Simulation summary

FeB-type MnB, +2% biaxial strain in the (100) plane, other dimensions held / HSE06 / density of electronic states g(E) within roughly 0.2 eV on either side of the Fermi level 0.271 states/eV per atom / spin polarisation in the vicinity of the Fermi level -30.93 % / maximum local spin moment 3.443 μ_B
La2 Ni1 O2 (I4/mmm, tetragonal), on the lattice of La2NiN2 / HSE12 / density of electronic states g(E) within roughly 0.2 eV on either side of the Fermi level 0.318 states/eV per atom
Ag1 Pd1 Zn3 (C2/c, monoclinic), on the lattice of Ni3PdAg / PBEsol / density of electronic states g(E) within roughly 0.2 eV on either side of the Fermi level 0.270 states/eV per atom
Ag3Pd (Pm-3m), on the lattice of Ag3Cu / HSE06 (remark: doubtful) / density of electronic states g(E) within roughly 0.2 eV on either side of the Fermi level 0.210 states/eV per atom / Fermi velocity averaged over the Fermi surface 10.97 10⁵ m/s
Cu2 Ga3 Ni1 Zr3 (P-62m, hexagonal) / LDA / density of electronic states g(E) within roughly 0.2 eV on either side of the Fermi level 0.504 states/eV per atom
As1 B2 In2 P3 (P3m1, trigonal) / TASK / density of electronic states g(E) within roughly 0.2 eV on either side of the Fermi level 0.259 states/eV per atom
Bi1 Sb1 Sc2 (P6₃/mmc, hexagonal) / PBEsol / density of electronic states g(E) within roughly 0.2 eV on either side of the Fermi level 0.239 states/eV per atom / G_Hill 35.40 GPa / aggregate Young's modulus Y (VRH) 90.51 GPa / elastic stiffness c11 98.58 GPa / elastic stiffness c12 46.35 GPa / elastic stiffness c13 54.75 GPa
B1 V1 (Pnma, orthorhombic), on the lattice of MnB / optB88-vdW / density of electronic states g(E) within roughly 0.2 eV on either side of the Fermi level 0.238 states/eV per atom